First-principles data

Within r2SCAN, Lu2O2Se (P-3m1) (remark: doubtful: it includes the strain energy of another functional's geometry) is found to have an enthalpy of formation of -3.37 eV atom⁻¹.
rhombohedral Mn₆Si (R-3m, no. 166) was studied in LDA, where its enthalpy of formation equals -0.16 eV atom⁻¹.
orthorhombic AgCNS (Pnnm, no. 58) was studied in PBEsol, where its enthalpy of formation equals 0.25 eV atom⁻¹. Experiment gives AgCNS (thiocyanate, C2/c) a formation enthalpy of 21 kcal/mol (298 K).
rhombohedral Ge₃In₂Te₆ (R-3m, no. 166) was studied in LDA (remark: doubtful: it includes the strain energy of another functional's geometry), where its enthalpy of formation equals -0.14 eV atom⁻¹.
Within HSE06, Hf5Pt3 (P-4m2) (remark: doubtful: it includes the strain energy of another functional's geometry) is found to have an enthalpy of formation of -0.82 eV atom⁻¹.
TaRh (P21/m) was studied in SCAN (remark: doubtful: it includes the strain energy of another functional's geometry), where its enthalpy of formation equals -0.55 eV atom⁻¹.
orthorhombic Zn₄SSe₃ (Pmn2₁, no. 31) was studied in MS0 (remark: doubtful: it includes the strain energy of another functional's geometry), where its enthalpy of formation equals -0.72 eV atom⁻¹.
Within PBEsol, rhombohedral Cr₃Mo₃Sn₂ (R-3, no. 148) is found to have an enthalpy of formation of 0.15 eV atom⁻¹.
AgAu6In2 (C2/m) was studied in SCAN (remark: doubtful: it includes the strain energy of another functional's geometry), where its enthalpy of formation equals -0.15 eV atom⁻¹.
tetragonal Mn₂SnAl (P4/mmm, no. 123) was studied in optB86b-vdW, where its enthalpy of formation equals 0.09 eV atom⁻¹.
Within PBEsol, monoclinic AgCu₂Al (Pm, no. 6) is found to have an enthalpy of formation of -0.03 eV atom⁻¹.
Within PBEsol, Re3Pb (P4mm) is found to have an enthalpy of formation of 0.99 eV atom⁻¹.
tetragonal Sr₂Au₂Bi (P4/mbm, no. 127) was studied in vdW-DF2 (remark: doubtful: it includes the strain energy of another functional's geometry), where its enthalpy of formation equals -0.85 eV atom⁻¹.
Within r2SCAN, RhNi3Ag2 (Amm2) is found to have an enthalpy of formation of 0.28 eV atom⁻¹.
Within PBEsol, triclinic ScAg₂GaS₄ (P1, no. 1) is found to have an enthalpy of formation of -0.81 eV atom⁻¹.
Rh3Cu2 (R-3m) was studied in LDA (remark: doubtful: it includes the strain energy of another functional's geometry), where its enthalpy of formation equals 0.06 eV atom⁻¹.